[the study of adsorption in BEEF-vdW (on RPBE's structures)] Li₂NiGe(111) surface (F4̄3m), slab: large: σ_BEEF-vdW(ΔE_ads(H)) = 0.08 eV, σ_BEEF-vdW(ΔE_ads(N)) = 0.21 eV, Bayesian error estimate (BEEF-vdW) for the difference in hydrogen and nitrogen adsorption energies = 0.17 eV